First-principles data

Within HSE, a defect pair of a niobium atom occupying a hafnium lattice site and a lanthanum atom occupying a hafnium lattice site in m-HfO2 (charge +2, spin 1, about C1 symmetry, nucleus: Hf with 7 O at 2.00 to 2.42 Å, 7.44 Å from the atom with the most spin) (remark: the isotropic part lacks core polarization) is found to have a ¹⁷⁷Hf A-tensor eigenvalue of smallest magnitude of -11.5 MHz, a principal component of A(¹⁷⁷Hf) with the second-largest magnitude of -12.6 MHz and a largest-magnitude principal value of the ¹⁷⁷Hf hyperfine tensor of -13.6 MHz.